First-principles data

uncovered (111) face of copper, surface Cu atom (bonded to 9 Cu, and to Sn of the adsorbate; level with the adsorbate-free surface's top heavy atom; one of 3 alike) beside reacted Sn(NMe2)4 (split into C6H18N3Sn (on Cu) and C2H6N (on Cu)), adsorbate coverage of 0.67 per nm² | r²SCAN on r²SCAN+rVV10 geometries (remark: other products may be lower) | atoms-in-molecules (AIM) charge on Cu in the ground state -0.08 e | Cu Bader charge (core-hole state, incl. hole charge) 0.42 e | full span of initial-state Cu 2p3/2 XPS shifts within the set of like atoms (highest − lowest) 0.26 eV